Computed values

Q: What does r2SCAN give for Ni2AuSn4 in R-3m (remark: not checked against measurements)?
A: The AFS (sum of spin-up and spin-down) is 23.6 Å⁻², the average Fermi velocity is 8.94 ×10⁵ m/s and the N(EF) is 0.361 states/(eV atom).